Calculated properties

Q: What does r2SCAN+rVV10 give for In2Sr9As6Te3 (Pmmn)?
A: The ρ_calc is 4.77 g/cm³, the decomposition energy (negative if stable) is 59 meV/atom and the E_coh is 3.83 eV atom⁻¹.

Task: estimate the r²SCAN result for Ti3Sc6C8 (P-31m).
Answer: ρ_calc 3.95 g/cm³, decomposition energy (negative if stable) 139 meV/atom, E_coh 6.44 eV atom⁻¹ and N(E_F) 0.50 per eV per atom

Task: estimate the r²SCAN result for GaCuBa (P4/nmm).
Answer: ρ_calc 5.05 g/cm³ and E_coh 3.20 eV atom⁻¹

Task: estimate the r²SCAN result for ZnBi2PbLi8O12 (P2).
Answer: ρ_calc 6.37 g/cm³ and E_coh 3.95 eV atom⁻¹

Task: estimate the r²SCAN result for AuPt3 (R-3m).
Answer: ρ_calc 20.56 g/cm³, decomposition energy (negative if stable) 30 meV/atom, E_coh 5.09 eV atom⁻¹ and N(E_F) 1.26 per eV per atom

Task: estimate the r²SCAN result for Zn2NH2F3 (Cmcm).
Answer: ρ_calc 3.35 g/cm³, decomposition energy (negative if stable) 64 meV/atom and E_coh 3.45 eV atom⁻¹

Q: What does r2SCAN+rVV10 give for AuKTe (P63/mmc)?
A: The ρ_calc is 6.63 g/cm³, the decomposition energy (negative if stable) is -46 meV/atom, the E_coh is 3.14 eV atom⁻¹ and the N(E_F) is 0.02 per eV per atom.

Task: estimate the r²SCAN result for Hf7Cu4S16 (R-3m).
Answer: ρ_calc 6.03 g/cm³, decomposition energy (negative if stable) -1 meV/atom and E_coh 5.44 eV atom⁻¹

Q: What does r²SCAN give for HfCaO3 (Im-3)?
A: The ρ_calc is 6.83 g/cm³, the decomposition energy (negative if stable) is 47 meV/atom and the E_coh is 7.00 eV atom⁻¹.

Q: What does r²SCAN give for Ta2Ge2C (P-3m1)?
A: The ρ_calc is 10.83 g/cm³, the decomposition energy (negative if stable) is 253 meV/atom, the E_coh is 6.43 eV atom⁻¹ and the N(E_F) is 0.38 per eV per atom.

Q: What does r²SCAN give for Co3Mn2Si (Cmmm)?
A: The ρ_calc is 7.81 g/cm³, the decomposition energy (negative if stable) is 58 meV/atom, the E_coh is 4.55 eV atom⁻¹ and the N(E_F) is 0.41 per eV per atom.

Task: estimate the r2SCAN+rVV10 result for AuRa2I3 (P21/m).
Answer: ρ_calc 6.95 g/cm³, decomposition energy (negative if stable) 68 meV/atom and E_coh 3.58 eV atom⁻¹

Task: estimate the PBEsol result for Ni2Ge (P-62m).
Answer: ρ_calc 9.10 g/cm³, decomposition energy (negative if stable) 7 meV/atom and N(E_F) 0.34 per eV per atom

Task: estimate the r2SCAN+D4 result for V2O5 (P63/m).
Answer: ρ_calc 2.92 g/cm³ and decomposition energy (negative if stable) 42 meV/atom
Measurements on V2O5 (orthorhombic, Pmmn) find a density of 3.35 g/cm³.

Q: What does r²SCAN give for Pb12Li4SiO16 (I-43m)?
A: The ρ_calc is 8.55 g/cm³, the decomposition energy (negative if stable) is 188 meV/atom and the E_coh is 4.15 eV atom⁻¹.

Task: estimate the r²SCAN result for orthorhombic NiTiSi (Pnma).
Answer: ρ_calc 5.75 g/cm³, decomposition energy (negative if stable) -81 meV/atom, E_coh 5.54 eV atom⁻¹ and N(E_F) 0.12 per eV per atom